Computed values

HfSiSe (space group I4/mmm, No. 139) / r2SCAN+rVV10 / bulk modulus: 63 GPa
SnCu2BaSe4 (space group P3_121, No. 152) / r2SCAN+rVV10 / bulk modulus: 50 GPa
B2 OsHf / DFT-r2SCAN / bulk modulus: 237 GPa
TiV2MoO10 (space group P21) / r2SCAN+rVV10 / bulk modulus: 43 GPa
Tb2RbAsTe2 (space group P-3m1, No. 164) / r2SCAN+rVV10 / bulk modulus: 44 GPa
TlSe-type TlS / r2SCAN+rVV10 / bulk modulus: 34 GPa; vs experiment: bulk modulus 29 GPa (TlSe type (TlS I), polycrystal, 298 K, high-pressure X-ray diffraction)
Zr3ScC4 (space group I4/mmm, No. 139) / DFT-r2SCAN / bulk modulus: 212 GPa
VTaO5 (space group Pnma, No. 62) / r2SCAN+U / bulk modulus: 124 GPa